## HfZr3 (space group P63/mmc), +1.6% biaxial strain in the (0001) plane
GGA-PBEsol results
remark: doubtful
elastic strain energy: 6.276 meV/atom

## Fe5Ni3 (space group Cmmm), -2.4% biaxial strain in the (100) plane
SevenNet-l3i5 (machine-learned potential) results
elastic strain energy: 12.20 meV/atom
direction-averaged in-plane stress σip (positive for tension): -6.855 GPa

## cubic Cs2ZrI6 (cesium zirconium iodide) (space group No. 225), ε_biax = -1.6% in the (001) plane
GGA-PBEsol results
elastic strain energy: 1.290 meV/atom
direction-averaged in-plane stress σip (positive for tension): -0.317 GPa

## monoclinic NiAg2Hg intermetallic (space group No. 12), ε_biax = +1.6% in the (100) plane
MACE-MPA-0 (machine-learned potential) results
elastic strain energy: 3.105 meV/atom
direction-averaged in-plane stress σip (positive for tension): 1.834 GPa

## wurtzite MgTe (space group No. 186), under biaxial strain of +4.5% in the (10-10) plane, other dimensions fixed
PET-OMAD-S+D3(BJ) (machine-learned potential) results
elastic strain energy: 31.40 meV/atom
direction-averaged in-plane stress σip (positive for tension): 3.200 GPa

## trigonal Al2AsGa6P7 (space group No. 156), under biaxial strain of +2.25% in the (0001) plane, other dimensions fixed
GFN1-xTB (tight binding) results
elastic strain energy: 11.24 meV/atom
direction-averaged in-plane stress σip (positive for tension): 3.393 GPa

## orthorhombic Ga2In6STe7 (space group No. 38), uniaxial strain ε = +2% along [100]
r²SCAN results
elastic strain energy: 2.145 meV/atom
applied uniaxial stress (σ > 0 for tension): 1.128 GPa

## O2V(R), ε_biax = +1.2% in the (110) plane
GGA-PBEsol results
remark: doubtful
elastic strain energy: 5.163 meV/atom

## orthorhombic VTiSi2 (vanadium titanium silicide) (space group No. 65), uniaxial strain ε = +3% along [001]
GGA-PBEsol results
remark: doubtful
elastic strain energy: 5.532 meV/atom

## monoclinic Fe3Ni4 intermetallic (space group No. 12), ε_biax = -2% in the (100) plane
EAM (force field) results
elastic strain energy: 11.75 meV/atom
direction-averaged in-plane stress σip (positive for tension): -9.278 GPa

## monoclinic ScGaO3 (scandium gallium oxide) (space group No. 12), ε_biax = +2.4% in the (010) plane
PET-OMat-S (machine-learned potential) results
elastic strain energy: 11.94 meV/atom
direction-averaged in-plane stress σip (positive for tension): 6.420 GPa

## A-Gd2O3, +2.4% [0001] uniaxial strain, lateral dimensions fixed
rigid-ion Morse (force field) results
elastic strain energy: 2.611 meV/atom
applied uniaxial stress (σ > 0 for tension): 2.285 GPa